* Sc$_4$PtNi$_3$(11$\bar{2}$0) surface [R$\bar{3}$m], 11.2-Å-thick slab: HSE12s calculated electronic band gap 0.00 eV
* CaCo2SiP [I4mm]: r²SCAN formation energy from the elements -0.73 eV atom⁻¹
* TiTaC [P3m1]: optB88-vdW (remark: doubtful: it includes the strain energy of another functional's geometry) formation energy from the elements -0.69 eV atom⁻¹
* ScSi$_2$NbO$_8$ [I$\bar{4}$], $\mathrm{F_{i}}$ (q = 0) center, calculated in a cell of 48 atoms: BEEF-vdW cell spin magnetic moment 1 Bohr magnetons, highest spin moment of any atom 0.444 Bohr magnetons
* fergusonite YNbO4 [C2/c], La substituting for Y, 1 in 8: HSE calculated largest energy gap near the Fermi level 5.280 eV, calculated HOMO-LUMO gap 5.280 eV [experimental value: undoped YNbO4 (C2/c): optical gap 4.4 eV (luminescence excitation spectrum)]
* Ba$_2$Ti$_3$Se$_8$(110) surface [C2/m], 13.2-Å-thick slab: GGA-PBEsol ionization potential (IP) 4.48 eV
* WTiSi$_3$C$_5$ [P3m1], $\mathrm{N_{C}}$ center (next to 1 Si and 3 Ti), substitution level 1/20: SevenNet-0 (machine-learned potential) (remark: doubtful: the cell's symmetry or starting geometry may have kept it from a lower structure) substitution energy -2.79 eV
* Ba$_2$ZnO$_3$ [C2/c], $\mathrm{As_{O}}$ center (site 1 of 4), substitution level 1/12: GGA-PBEsol (remark: doubtful) cell spin magnetic moment 0.500 Bohr magnetons, highest spin moment of any atom 0.166 Bohr magnetons